DFT results

Crystal	Case	Method	Remark	Core-level Ga 2p binding-energy shift (relative to the mean line inside the amorphous InGaZnO4 without the defect) [eV]
amorphous SiO2 on amorphous InGaZnO4 (model 2)	Ga atom (bonded to 4 O at 1.82 to 1.87 Å; 2.3 Å from the defect's centre; 3.5 Å into the amorphous InGaZnO4 from the interface) at interstitial H (charge +1; 5.0 Å into the amorphous InGaZnO4 from the interface) in a stack	HSE06 ΔSCF	atoms' shifts narrowly missed their lab check; one small model of the interface; includes a wider rearrangement of the stack	0.32